{"formula": "LaAgZnAl", "sg": "#216", "xc": "r2SCAN meta-GGA", "unscreened plasma energy of free electrons [eV]": 5.41, "lowest plasmon [eV]": 12.76, "interband onset [eV]": 0.43, "plasmonic quality −ε1/ε2 at 633 nm": 0.65, "sunlight absorbed by an opaque piece [%]": 38, "daylight through a 10 nm film [%]": 27}
{"formula": "La₃Rh₄Zn₇", "sg": "#12", "xc": "r2SCAN meta-GGA", "unscreened plasma energy of free electrons [eV]": 3.40, "least unscreened plasma energy over polarisations [eV]": 2.22, "lowest plasmon [eV]": 12.90, "plasmonic quality −ε1/ε2 at 633 nm": 0.14, "sunlight absorbed by an opaque piece [%]": 39, "daylight through a 10 nm film [%]": 23}
{"formula": "75R-silicon carbide", "sg": "#160", "xc": "r2SCAN shifted to the HSE06 gap", "onset of direct absorption at 1 per μm [eV]": 4.70, "theoretical onset above band gap [eV]": 1.84, "onset of direct absorption at 10 per μm [eV]": 5.32, "direct absorption at 589 nm [per μm]": 0.00, "efficiency of an ideal solar cell 0.5 μm thick by direct absorption [%]": 0.0}
{"formula": "Ba₃RhC₄", "sg": "#12", "xc": "r2SCAN meta-GGA", "plasma frequency [eV]": 2.40, "rms Fermi velocity [×10⁵ m/s]": 3.40, "resistivity times mean free path [×10⁻¹⁶ Ω m²]": 31.3, "lowest plasma frequency [eV]": 1.88, "highest plasma frequency [eV]": 2.71, "resistivity times mean free path along best axis [×10⁻¹⁶ Ω m²]": 25.7}